Computed values

When a free-standing 2D crystal of Sb2S3 (antimony sulfide) (+1% in-plane biaxial strain) is calculated with BLYP+D3, the strain energy is 0.958 meV atom⁻¹ and the mean in-plane stress (σxx + σyy)/2 (negative in compression) is 0.426 N/m.
When Li2FeNi3O8 (R-3m) (under uniaxial strain of +3% in the [0001] direction, other dimensions fixed) is calculated with PET-OMat-S (machine-learned potential), the strain energy is 5.275 meV atom⁻¹ and the longitudinal stress in uniaxial tension (+) or compression (−) is 5.653 GPa.
When beta-iron monoboride (Pnma) (biaxially strained by +1.2% in the (100) plane) is calculated with MACE-MPA-0 (machine-learned potential), the strain energy is 3.403 meV atom⁻¹ and the average in-plane stress (tensile positive) is 5.714 GPa.
When HfZr3Mo2N6 (P-3m1) ((11-20) in-plane biaxial strain of +1%, no out-of-plane cell relaxation) is calculated with PET-MAD-S 1.6 (machine-learned potential), the strain energy is 4.575 meV atom⁻¹ and the average in-plane stress (tensile positive) is 6.251 GPa.
We ran EAM (force field) on Fe7W (Im-3m) (+0.75% shear strain between [110] and [001]) and found that its strain energy is 0.276 meV atom⁻¹ and its τ_shear is 0.977 GPa.
We ran PET-MAD-S 1.6 (machine-learned potential) on cubic CsO4Cl (biaxially strained by +0.8% in the (001) plane) and found that its strain energy is 0.316 meV atom⁻¹ and its average in-plane stress (tensile positive) is 0.298 GPa.
When ReWMo2O12 (I4mm) (+2.4% uniaxial strain along [001], other dimensions held) is calculated with MACE-MPA-0 (machine-learned potential), the strain energy is 3.092 meV atom⁻¹ and the longitudinal stress in uniaxial tension (+) or compression (−) is 2.615 GPa.
When BaSr3Si4N8 (Cm) (biaxially strained by +1.5% in the (001) plane) is calculated with CHGNet 0.3.0 (machine-learned potential), the strain energy is 3.190 meV atom⁻¹ and the average in-plane stress (tensile positive) is 2.282 GPa.
When Ge2STe (Pm) (+3% shear strain between [001] and [010]) is calculated with CHGNet 0.3.0 (machine-learned potential), the strain energy is -1.628 meV atom⁻¹ and the τ_shear is 0.025 GPa.
We ran optB88-vdW on ZnSiN2 (zinc silicon nitride) (R3m) (biaxially strained by -3% in the (0001) plane) and found that its strain energy is 23.86 meV atom⁻¹ and its average in-plane stress (tensile positive) is -12.47 GPa.
When Hg2STe (P-4m2) (-0.5% biaxial strain in the (001) plane) is calculated with DFT (PBE), the strain energy is 0.203 meV atom⁻¹ and the average in-plane stress (tensile positive) is -0.197 GPa.
When ordered Sn0.5Ge0.5 (Imm2) (biaxially strained by +0.5% in the (001) plane) is calculated with PET-OMAD-S (machine-learned potential), the strain energy is 0.316 meV atom⁻¹ and the average in-plane stress (tensile positive) is 0.352 GPa.